{"formula": "SiHCl3 adsorbed on bare Ru(0001)", "case": "coverage 0.99 per nm², intact", "xc": "vdW-DF2", "remark": "the same calculation in r2SCAN+rVV10 missed its lab check; at best metastable, as a reacted form is lower in r2SCAN+rVV10", "electronic adsorption energy ΔE_ads, exothermic negative [eV]": -0.39}
{"formula": "clean TiN(100)", "case": "reaction [C4H9S]* + Zr(NMe2)4 → NMe2* + [C4H9S]Zr(NMe2)3 (Zr(NMe2)4 = tetrakis(dimethylamido)zirconium) at a full inhibitor layer of butanethiol (bound by BuSH → C4H9S* + ½ H2; 5.6 per nm²), less one molecule per cell,, slab cell with a surface area of 1.78 nm²", "xc": "rev-vdW-DF2//r2SCAN+rVV10", "remark": "not checked against measurements; other bonds change too; the reference layer relaxed to a lower form", "reaction energy from the separated reactants to the adsorbed products [eV]": 1.71, "energy of the separated products relative to the separated reactants [eV]": 1.31}
{"formula": "gaseous In(dmp)", "case": "name: (3-dimethylaminopropyl)indium", "xc": "r2SCAN-D4//ωB97X-D3(BJ)", "remark": "not checked against measurements", "vertical ionization energy [eV]": 6.35, "adiabatic ionization energy [eV]": 6.15}
{"formula": "FeSi-type PdGa", "case": "at the r2SCAN equilibrium geometry", "xc": "r2SCAN with spin–orbit coupling", "ρ₀λ product (constant mean free path approximation) [×10⁻¹⁶ Ω m²]": 16.3}
{"formula": "monoclinic tantalum triselenide", "sg": "P21/m", "case": "DFT-r2SCAN optimised structure, b0 < a0 < c0", "xc": "LAK", "remark": "without dispersion, so weakly bound layers or chains may lie too far apart; its Fermi surface is small, so slight doping could change this greatly", "average carrier speed at the Fermi level [×10⁵ m/s]": 2.13}
{"formula": "amorphous SiO2 with 4.1 OH per nm²", "case": "reaction O-H* + HfCl4 → O-HfCl3* + HCl at a full inhibitor layer of dichlorodimethylsilane (bound by SiMe2Cl2 + H* → SiC2H6Cl* + HCl; 2.8 per nm²), less one molecule per cell,, 1.45 nm² cell, gas at 10 Pa", "xc": "transition-state theory on ωB97M-V//r2SCAN+rVV10", "remark": "not checked against measurements; one patch of a glass that a learned potential made; the slab has a lower form; with estimated vibrations", "Arrhenius Ea of the reaction from the adsorbed state at 250 °C [eV]": 0.78, "log10 of the rate constant from the adsorbed state in s⁻¹ at 250 °C": 5.6, "log10 of the backward rate constant (s⁻¹) at 250 °C": 10.9, "log10 of the reactive uptake coefficient at 250 °C": -2.4}
{"formula": "unsupported (011) nanosheet comprising 6 cationic layers of orthorhombic Pca21-ZrO2", "case": "P along [001], double-sided H2O adsorption (3 per face) with 1 H⁺ removed at P+ and re-adsorbed at P−, all per 38 Å² cell", "xc": "r2SCAN+rVV10", "remark": "not checked against measurements; sensitive to the arrangement of H; the k-mesh can miss a band edge", "ionization potential E_vac − E_VBM at the positively polarized surface [eV]": 6.47, "ionization energy (IE) at the face with negative polarization charge [eV]": 6.18, "electron affinity of the positive polar surface [eV]": 1.97, "electron affinity (negative polarization face) [eV]": 1.69, "calculated VBM–CBM gap (counting any surface states) [eV]": 4.5}
{"formula": "Rh2Si", "sg": "Pnma", "case": "Si on Rh's site, the 4c Rh site whose nearest neighbor is Si at 2.47 Å", "xc": "LAK + defect scattering theory", "remark": "not checked against measurements", "average residual resistivity per at.% over crystal directions, dilute limit [μΩ cm per at.%]": 59.7}